Ge$_{2}$Sb$_{2}$S$_{5}$ (space group Cm); DFT (r2SCAN); atomic volume: 24.0 Å³/atom
TiVGe$_{2}$Si$_{2}$ (space group C2); MACE-MPA-0 (machine-learned potential); atomic volume: 14.3 Å³/atom
In$_{2}$AlP$_{3}$ (space group P3m1), on the lattice of In2AlAs3; PBE+D3; theoretical smallest direct gap: 0.498 eV
In2ClI (space group P4/mmm); DFT (r2SCAN); electron band mass: 0.37 m_0
LaPbAlTiO$_{6}$ (space group P4$_{2}$/mmc); mBJ (remark: doubtful: the result may have an error that comes from the set-up or the analysis); electron band mass: 2.34 m_0
CaCu5-type YNi$_{5}$; DFT-PBEsol; magnetic moment per atom: 0.24 Bohr magnetons per atom
NiPt (space group P-6m2), +3.6% uniaxial strain along [0001]; DFT-PBEsol (remark: doubtful); total energy per atom referenced to zero strain: 13.49 meV per atom
PbZnTe$_{2}$ (space group P3m1); PBE+D3; atomic volume: 36.1 Å³/atom
PbZrCO (space group P3m1); DFT (LDA); atomic volume: 18.4 Å³/atom
Hf$_{2}$ZrTiN$_{4}$ (space group P2/m), -1% biaxial strain in the (001) plane; DFT-PBE; lattice parameter a: 5.534 Å; b-axis lattice constant: 3.153 Å; c-axis length: 5.448 Å; calculated density: 10.21 g cm⁻³; mean distance to the closest neighbouring atom: 2.226 Å; minimum distance from N to its nearest neighbors: 2.213 Å
LiZnPO$_{4}$ (space group I-4); DFT-PBE; electron band mass: 0.53 m_0
WTiCSi (space group R3m); PBE+rVV10L (remark: doubtful: it includes the strain energy of another functional's geometry); formation energy from the elements: -0.37 eV atom⁻¹
Ga$_{2}$PAs (space group P-4m2); MACE-MPA-0 (machine-learned potential); atomic volume: 22.2 Å³/atom
MnFe4Co2 (space group Fmm2); MEAM (force field); bulk modulus B: 186 GPa
TiVGeSi3 (space group C2); DFT-PBE; lattice parameter a: 4.759 Å; b-axis lattice constant: 8.243 Å; c-axis length: 4.882 Å; calculated density: 5.076 g cm⁻³; mean distance to the closest neighbouring atom: 2.528 Å; β (conventional cell): 119.1 °
LuGaO$_{3}$ (space group C2/m); DFT-PBE; atomic volume: 13.2 Å³/atom